Simulation summary

InGaZnO$_{4}$ (amorphous, quench rate = 270 K/ps), O atom (bonded to 2 In, 1 Ga and 1 Zn at 1.94 to 2.36 Å), quenched structure 5, no defects
functional: HSE06 on r2SCAN geometries
remark: such values missed their lab check; a learned potential made the glass
¹⁷O quadrupole coupling constant (C_Q): 1.59 MHz